Formula; Symmetry; Case; Functional; Remark; Result
(100)-oriented monoclinic nickel diphosphide surface; #15; outermost layer P, subsurface Ni, from the bulk band edges; DFT-r2SCAN; -; electron affinity 4.82 eV
ordered SrSe₀.₂₅S₀.₇₅; #12; Co incorporated on the Sr sublattice, site 4i at 0.37 0 0.13, in the growth that favours it most; r2SCAN+rVV10 with HSE06 band edges; further charges may be stable; defect formation energy at mid-gap 1.74 eV